First-principles data

| Crystal | Case | Theory | Site spin magnetisation (Voronoi-cell integration) [electrons] |
|---|---|---|---|
| 4H-carborundum | As_Si-Cl_C complex, 4H polytype, charge +1, spin 1/2, on the hexagonal site of C and the hexagonal site of Si, about Cs symmetry, nucleus: Si with 4 C at 1.88 to 1.90 Å, 2.65 Å from the atom with the most spin, mean of 2 alike | DD-PBE0 on HSE06 geometries | 0.050 |
| m-hafnium dioxide | F_O-Sc_Hf complex, charge +1, spin 1/2, on the O site with 3 Hf at a mean 2.08 Å, about C1 symmetry, nucleus: Hf with 7 O at 2.04 to 2.23 Å, 2.23 Å from the atom with the most spin | r²SCAN on HSE06 geometries | -0.013 |